DFT results

When an ultrathin sheet of Mg2SnSe6Te is calculated with DFT (PBE), the mean nearest-neighbor separation is 2.614 Å, the vertical distance between the top and bottom atoms is 3.848 Å, the lattice parameter a is 7.062 Å and the mean distance between the Te site and its first-shell neighbors is 2.806 Å.
When La2O3 (#164) (biaxially strained by +2.4% in the (10-10) plane, cell otherwise fixed) is calculated with DFT-LDA, the mean nearest-neighbor separation is 2.427 Å, the minimum first-shell distance around O is 2.362 Å and the maximum first-shell O–neighbour separation r_max is 2.744 Å.
When HfTaN2 (C2/m) (on the lattice of HfMoN2) is calculated with DFT (PBEsol), the mean nearest-neighbor separation is 2.202 Å and the average nearest-neighbor distance at the 6-coordinate Ta site is 2.209 Å.
When VTiSi2 (#47) (using the ZrTiSi2 cell parameters) is calculated with DFT-LDA, the mean nearest-neighbor separation is 2.674 Å and the average nearest-neighbor distance at the 12-coordinate V site is 2.805 Å.
When HgCd2STe2 (#156) (using the HgZn2STe2 cell parameters) is calculated with DFT (PBE), the mean nearest-neighbor separation is 2.607 Å and the mean distance between the Cd site and its first-shell neighbors is 2.573 Å.
We ran DFT (PBE) on a sheet of ZrPtSe4 and found that its mean nearest-neighbor separation is 2.591 Å, its vertical distance between the top and bottom atoms is 3.214 Å, its lattice parameter a is 3.772 Å, its lattice parameter b is 6.195 Å and its average nearest-neighbor distance at the 6-coordinate Zr site is 2.701 Å.
We ran DFT (PBEsol) on an ultrathin sheet of ordered W0.5Mo0.5Se2 and found that its mean nearest-neighbor separation is 2.520 Å, its vertical distance between the top and bottom atoms is 3.340 Å, its lattice parameter a is 3.271 Å, its lattice parameter b is 5.667 Å and its average nearest-neighbor distance at the 3-coordinate Se site is 2.521 Å.
We ran DFT (PBE) on Li6CS (#187) (biaxially strained by +3% in the (0001) plane, cell otherwise fixed) and found that its mean nearest-neighbor separation is 2.203 Å, its minimum first-shell distance around S is 2.374 Å and its maximum first-shell S–neighbour separation r_max is 2.835 Å.
When MgZnSe2 (R3m) (+1.5% biaxial strain in the (0001) plane, other dimensions held) is calculated with DFT-LDA, the mean nearest-neighbor separation is 2.469 Å, the minimum first-shell distance around Mg is 2.531 Å and the maximum first-shell Mg–neighbour separation r_max is 2.573 Å.
When CsMgF3 (Pm-3m) (+3% uniaxial strain along [111], other dimensions held) is calculated with DFT (PBEsol), the mean nearest-neighbor separation is 2.281 Å, the minimum first-shell distance around Mg is 2.112 Å and the maximum first-shell Mg–neighbour separation r_max is 2.112 Å.
When ZrTi3Si8 (Amm2) (+1.6% uniaxial strain along [010], other dimensions held) is calculated with r2SCAN meta-GGA, the mean nearest-neighbor separation is 2.517 Å, the minimum first-shell distance around Ti is 2.602 Å and the maximum first-shell Ti–neighbour separation r_max is 2.981 Å.
We ran DFT (PBEsol) on KLaHfSnO6 (#99) (biaxially strained by +3.6% in the (001) plane, cell otherwise fixed) and found that its mean nearest-neighbor separation is 2.235 Å, its minimum first-shell distance around O is 2.034 Å and its maximum first-shell O–neighbour separation r_max is 2.130 Å.
We ran DFT (PBEsol) on Ti2TaNi2PdGe3 (#38) (biaxially strained by +1.5% in the (001) plane, cell otherwise fixed) and found that its mean nearest-neighbor separation is 2.477 Å, its minimum first-shell distance around Ta is 2.589 Å and its maximum first-shell Ta–neighbour separation r_max is 3.298 Å.
We ran PBE+D3(BJ) on monoclinic InSe (#12) (uniaxial ε_[010] = +2.25%, ε⊥ = 0) and found that its mean nearest-neighbor separation is 2.687 Å, its minimum first-shell distance around Se is 2.687 Å and its maximum first-shell Se–neighbour separation r_max is 2.741 Å.
We ran DFT (PBEsol) on Li8PbO6 (#148) (sheared by +2.25% between the [1-100] and [0001] axes) and found that its mean nearest-neighbor separation is 1.928 Å, its minimum first-shell distance around Li is 1.867 Å and its maximum first-shell Li–neighbour separation r_max is 2.133 Å.
When CaPdO2 (Imma) (on the lattice of PbPdO2) is calculated with DFT (PBEsol), the mean nearest-neighbor separation is 2.070 Å and the average nearest-neighbor distance at the 4-coordinate Ca site is 2.236 Å.
We ran r2SCAN meta-GGA on D022 VAl3 (#139) (biaxially strained by +3.6% in the (001) plane, cell otherwise fixed) and found that its mean nearest-neighbor separation is 2.741 Å, its minimum first-shell distance around Al is 2.741 Å and its maximum first-shell Al–neighbour separation r_max is 2.828 Å.
When ordered In0.75Ga0.25Te0.5Se0.5 (#156) (uniaxial ε_[11-20] = +1.6%, ε⊥ = 0) is calculated with PBE+D3(BJ), the mean nearest-neighbor separation is 2.713 Å, the minimum first-shell distance around Se is 2.587 Å and the maximum first-shell Se–neighbour separation r_max is 2.691 Å.
When an ultrathin sheet of SnSb2Te4 (biaxially strained in plane by +2.4%) is calculated with DFT (PBE), the mean nearest-neighbor separation is 3.104 Å, the vertical distance between the top and bottom atoms is 10.88 Å, the minimum first-shell distance around Sn is 3.189 Å and the maximum first-shell Sn–neighbour separation r_max is 3.189 Å.
When TiGe (#186) (using the SnGe cell parameters) is calculated with DFT (PBE), the mean nearest-neighbor separation is 2.670 Å and the average nearest-neighbor distance at the 4-coordinate Ti site is 2.686 Å.
When an ultrathin sheet of NbSnSe4 (using the VSnSe4 cell parameters) is calculated with DFT (PBEsol), the mean nearest-neighbor separation is 2.598 Å, the vertical distance between the top and bottom atoms is 3.235 Å and the average nearest-neighbor distance at the 6-coordinate Nb site is 2.581 Å.
When AgAu5Sn2 (#6) (using the AgCu5Sn2 cell parameters) is calculated with DFT-LDA, the mean nearest-neighbor separation is 2.659 Å and the average nearest-neighbor distance at the 12-coordinate Au site is 2.719 Å.
When an ultrathin sheet of ordered Hf0.5Zr0.5S2 (biaxially strained in plane by -1%) is calculated with DFT (PBEsol), the mean nearest-neighbor separation is 2.529 Å, the vertical distance between the top and bottom atoms is 2.941 Å, the minimum first-shell distance around S is 2.523 Å and the maximum first-shell S–neighbour separation r_max is 2.542 Å.
We ran DFT (PBEsol) on Fe2CoPtNi4 (#25) (uniaxial ε_[010] = +4.5%, ε⊥ = 0) and found that its mean nearest-neighbor separation is 2.471 Å, its minimum first-shell distance around Pt is 2.557 Å and its maximum first-shell Pt–neighbour separation r_max is 2.620 Å.